compound & space group & system & method & remark & result & experiment \\
\hline
4H-copper & #194 & - & HSEsol & doubtful & mean Fermi velocity 14.01 10⁵ m/s & - \\
Pb3Cd2SeTe4 & R-3m & - & SCAN & - & calculated band gap 0.20 eV & - \\
germanium diselenide (GeSe2) & #60 & - & HSE06 & - & calculated band gap 0.00 eV & GeSe2 (amorphous): optical gap 2.2 eV (optical absorption) \\
scandium oxide (Sc6O) & #162 & at a pressure of 2 GPa & PBEsol & - & volume 19.6 Å³/atom & - \\
calcium lanthanum tantalum oxide (Ca2LaTaO6) & #148 & - & LDA & doubtful: it includes the strain energy of another functional's geometry & formation energy -3.48 eV/atom & - \\
ScAgHfS4 & Imma & on the lattice of ScAgTiS4 & TASK & - & calculated band gap 1.03 eV & - \\
Zr2AgIn intermetallic & #65 & - & PBEsol & - & phonon-limited resistivity at 300 K 21.2 μΩ cm & - \\
Ti2MoAu intermetallic & #225 & - & r²SCAN & - & mean Fermi velocity 3.152 10⁵ m/s; Drude plasma energy (mean over directions) 4.513 eV; resistivity times mean free path, ρλ (mean over directions) 8.846 10⁻¹⁶ Ω m² & - \\
TiCr2 intermetallic & #227 & +3% (001) biaxial strain, out-of-plane dimension fixed & HSEsol & without LO-TO splitting & highest zone-center phonon frequency 370 cm-1 & - \\
Nb6Pt3CuNi2 & C2/m & - & LDA & doubtful: it includes the strain energy of another functional's geometry & energy of mixing from Nb2PtNi and Nb2PtCu in the P4/mmm structure -2.604 meV/atom & - \\
magnesium silver aluminum selenide (Mg2AgAlSe4) & #121 & - & PBEsol & - & static dielectric constant 8.2 & - \\
As2 Ga2 P2 Si1 Zn1 & #42 & - & HSE06 & - & density 4.400 g/cm³; mean distance to the nearest neighbour 2.336 Å; lattice constant a 7.835 Å; lattice constant b 7.844 Å; lattice constant c 10.92 Å; mean distance from As to its 4 nearest neighbours 2.420 Å & - \\
rock-salt InSe & Fm-3m & - & rVV10 & - & density of states within about 0.2 eV of the Fermi level 0.550 states/eV per atom; mean Fermi velocity 7.681 10⁵ m/s & - \\
boron monoselenide (BSe) & #194 & - & r2SCAN+rVV10 & - & density 5.597 g/cm³; mean distance to the nearest neighbour 2.373 Å; lattice constant a 3.270 Å; lattice constant c 5.752 Å; shortest distance from B to another atom 2.373 Å & - \\
magnesium thorium bromide (MgThBr6) & #12 & - & rVV10 & - & volume 32.7 Å³/atom & - \\
Mn2CoAl intermetallic & #216 & [001] axis strained uniaxially by -0.5% & PBEsol+DMFT & - & largest lasting moment of a d shell in the paramagnet 3.144 μB; largest instantaneous moment of a d shell 3.405 μB & - \\